When the (100) face of K3NiO2 (P4_2/mnm, #136) (film thickness 12.0 Å) is calculated with rev-vdW-DF2+U, the net magnetization is 0.17 μ_B/atom.
We ran r²SCAN-L on a neutral native Zr interstitial (Zr_i) in ZrWO4 (I4_1/amd, #141) (24-atom host supercell) (remark: doubtful: a label or description may not fit the structure that was computed) and found that its DOS within ~0.4 eV of EF is 0.438 states/eV per atom.
When CaNiCu4 (P-6m2) is calculated with HSE, the ΔEf is -0.09 eV/atom.
We ran HISS on the (100) face of TaRuRhGa (I-4m2, #119) (film thickness 4.1 Å) and found that its computed energy gap is 0.00 eV.